First-principles data

DD-RSH-CAM predicts that Cu2HgBrCl2I in P1 ((001)-plane biaxial strain: -0.8%) has a calculated band gap Eg of 2.88 eV.

DFT (r2SCAN) gives Cu2Al3GaO8 in R-3m a mean nearest-neighbour distance of 1.920 Å, an a of 5.688 Å, a c of 14.40 Å, an average bond length from Al to its 6 closest atoms of 1.911 Å and an average bond length from Ga to its 6 closest atoms of 1.981 Å.

r2SCAN+D3(BJ) gives VF2Cl2 in P2/c (at 3 GPa) a calculated band gap Eg of 0.24 eV.

DFT (LDA) predicts that RbN3 in I4/mcm (lattice parameters set to KN3 values) has a calculated lowest direct band-gap energy E_dir of 4.217 eV.

DFT (r2SCAN) gives K2NiF4-type Ba2SnO4 ([001]–[100] shear strain: +3%) a strain energy per atom of 2.009 meV per atom and a τ of 1.303 GPa.

DFT-PBEsol predicts that Nb2Ru3Al in Cmmm has a formation energy of -0.44 eV per atom.

DFT-PBEsol gives TaSi2C3 in P3m1 (+2% uniaxial deformation along [0001]) a V/N of 11.7 Å3/atom.

DFT (LDA) gives TaNbCo6 in P4/mmm a formation energy of -0.31 eV per atom.

HSE12 predicts that Cu2InMnSe4 in I-42m has a magnetic moment per atom of 0.50 μB/atom.

PET-OMAD-S (machine-learned potential) predicts that Hg2AgAlS4 in I-42m has a Voigt–Reuss–Hill shear modulus of 17.55 GPa, a polycrystalline Young's modulus (Hill) of 48.24 GPa, an elastic modulus C11 of 79.46 GPa, an elastic modulus C12 of 58.52 GPa, an elastic modulus C13 of 56.39 GPa and an elastic modulus C33 of 75.10 GPa.

DFT (LDA) gives Ga3P2As in P3m1 (biaxially strained by +3% in the (0001) plane, cell otherwise fixed) a calculated lowest direct band-gap energy E_dir of 0.604 eV.

MACE-MPA-0 (machine-learned potential) gives Hf2SiP3 in P-4m2 an elastic modulus C44 of 72.66 GPa, a polycrystalline Poisson's ratio ν (Hill average) of 0.258, a polycrystalline longitudinal elastic wave velocity vl of 5.687 km s⁻¹, a speed of sound (shear waves, polycrystal) of 3.247 km s⁻¹ and a ΘD (elastic) of 421.7 K.

SevenNet-l3i5 (machine-learned potential) predicts that CuZnSn2O6 in R3 has a wavenumber of the lowest-lying optical phonon at the Brillouin zone centre (negative if imaginary) of 98.50 cm^-1.

OFR2 predicts that Ta2NbSi2C5 in P3m1 has a V/N of 12.6 Å3/atom.

PET-OMAD-S (machine-learned potential) predicts that NbCuZn2 in P4/mmm has a V/N of 13.9 Å3/atom.

r2SCAN+rVV10 gives HfGaS in P4/nmm a density of electronic states g(E) within roughly 0.2 eV on either side of the Fermi level of 0.344 states/eV per atom.

DFT (LDA) gives Sc3As2S in P-3m1 (+3.6% biaxial strain in the (0001) plane, other dimensions held) a wavenumber of the lowest-lying optical phonon at the Brillouin zone centre (negative if imaginary) of 111.2 cm^-1.

hybrid DFT (HSE06) predicts that RbTaO3 in R-3 (remark: without LO-TO splitting) has a highest Γ-point phonon frequency of 795 cm^-1.

DFT-PBEsol predicts that CsRb2Mg3H9 in R3m has an average high-frequency dielectric constant of 3.618, a long-wavelength index of refraction (isotropic average) of 1.902 and an extraordinary minus ordinary refractive index of 0.027.

PET-OMAD-S (machine-learned potential) predicts that CuPSe in Pnma has a formation energy of -0.15 eV per atom.

PET-OMat-S (machine-learned potential) gives Hg2Cd2SeTe3 in Amm2 a Voigt–Reuss–Hill shear modulus of 13.24 GPa, a polycrystalline Young's modulus (Hill) of 35.32 GPa, a polycrystalline Poisson's ratio ν (Hill average) of 0.334, a polycrystalline longitudinal elastic wave velocity vl of 2.873 km s⁻¹, a speed of sound (shear waves, polycrystal) of 1.434 km s⁻¹ and a ΘD (elastic) of 146.3 K.

DFT-PBEsol gives MgHg3SeTe3 in R3m (remark: without LO-TO splitting) a highest Γ-point phonon frequency of 278 cm^-1.

PET-OMAD-S (machine-learned potential) gives LaAg4In in Cmmm a compression modulus of 80 GPa.

DFT (r2SCAN) predicts that SrAuSb in P-6m2 (+0.8% uniaxial deformation along [11-20]) has a density of electronic states g(E) within roughly 0.2 eV on either side of the Fermi level of 0.128 states/eV per atom, a strain energy per atom of 0.546 meV per atom and a longitudinal stress in uniaxial tension (+) or compression (−) of 0.804 GPa.